DFT results

compound  system  functional  remark  desorption energy of the etch product [eV]
fluorinated α-Al2O3(0001), with 10.2 F per nm²  reaction Al(acnac)2* + F* → Al vacancy + AlF(acnac)2(g) (acnac = 4-iminopent-2-en-2-olate) at a top Al atom (originally bonded to 3 F and 3 O), in a rebuilt form of the surface, 1.37 nm² cell  RPBE//r2SCAN+rVV10  not checked against measurements; the surface has many rebuilt forms, and lower ones may exist  2.86
ZrF4 in amorphous form  reaction Zr(TMEDA)* + 4 F* → Zr vacancy + ZrF4(TMEDA)(g) (TMEDA = tetramethylethylenediamine) at a top Zr atom (originally bonded to 6 F), cell area 1.39 nm²  rev-vdW-DF2//r2SCAN+rVV10  not checked against measurements; one site of one small amorphous model  2.77